Computed values

4H-SiC in P63mc, O on C's site next to P on Si's site, 4H polytype, charge +2, Cs symmetry, atom: the defect's P, with 3 C as neighbours
functional: r2SCAN meta-GGA
on-site force constant (stiffest axis, with all other atoms held): 30.6 eV/Å²
on-site force constant (middle axis, with all other atoms held): 30.6 eV/Å²
on-site force constant (softest axis, with all other atoms held): 12.7 eV/Å²

AlN, defect pair of Sc incorporated on the Al sublattice and interstitial N, charge 0, Cs symmetry, atom: the defect's N, with 1 N, 2 Al and 1 Sc as neighbours
functional: r2SCAN meta-GGA
on-site force constant (stiffest axis, with all other atoms held): 51.6 eV/Å²
on-site force constant (middle axis, with all other atoms held): 15.3 eV/Å²
on-site force constant (softest axis, with all other atoms held): 9.96 eV/Å²

cubic Y2O3, defect pair of the H interstitial and the H interstitial, charge 0, C1 symmetry, atom: the defect's H nearest to Y, with 4 Y and 6 O as neighbours
functional: r2SCAN meta-GGA
remark: the structure may be metastable in r2SCAN
on-site force constant (stiffest axis, with all other atoms held): 5.55 eV/Å²
on-site force constant (middle axis, with all other atoms held): 4.72 eV/Å²
on-site force constant (softest axis, with all other atoms held): 3.26 eV/Å²
harmonic zero-point energy with H less that with D: 59 meV